Simulation summary

| crystal | symmetry | functional | remark | mean electron effective mass [electron masses] |
|---|---|---|---|---|
| AlAg2BTe2Se2 | C2, No. 5 | TASK | - | 0.21 |
| Zn6SnO8 | Fm-3m | MS1 | - | 0.20 |
| Pb2H2O2ClBr | P3m1, No. 156 | OFR2 | - | 0.55 |
| GaNbF6 | P312, No. 149 | PBEsol | doubtful | 4.93 |